Formula	Symmetry	Case	Functional	Remark	Highest phonon wavenumber at q = 0 (without LO–TO splitting) [cm-1]
ordered Zr0.5Ti0.5GeO4	Immm, no. 71	-	DFT (r2SCAN)	without LO-TO splitting	832
Ca2Rh3Pd	R-3m, no. 166	-	PET-OMat-S (machine-learned potential)	without LO-TO splitting	252
YNiHgGe2	I-4m2, no. 119	-	DFT-PBEsol	without LO-TO splitting	277
SnGe4Si	Imm2	-	DFT (r2SCAN)	without LO-TO splitting	376
WMoPtNi	Pmmm, no. 47	-	DFT-PBEsol	without LO-TO splitting	218
Li4OBr2	I4/mmm, no. 139	+2.25% uniaxial strain along [110], other dimensions held	hybrid DFT (HSE06)	without LO-TO splitting	540
Zr2AgAl	P4/mmm, no. 123	+1% uniaxial strain along [110]	DFT-PBEsol	without LO-TO splitting	300
ordered Mg0.5Hg0.5S0.75Se0.25	R3m, no. 160	-	DFT-PBEsol	without LO-TO splitting	353